Calculated properties

Formula & Space group & Method & Atomic volume [A^3/atom] \\
\hline
Cu$_{3}$Na$_{4}$KCl$_{12}$ & #204 & r2SCAN & 24 \\
BiK$_{4}$H & #63 & r2SCAN+rVV10 & 34 \\
NiBa & #194 & r2SCAN+rVV10 & 32 \\
SrSeF & #71 & r2SCAN & 22 \\
BiZnNi & #11 & r2SCAN & 18 \\
CrMnTl$_{2}$S$_{4}$ & #70 & r2SCAN+rVV10 & 25 \\
ScZn$_{3}$K$_{2}$F$_{12}$ & #166 & r2SCAN & 15 \\
Cu$_{8}$Rh$_{3}$Sr$_{3}$ & #71 & r2SCAN & 18 \\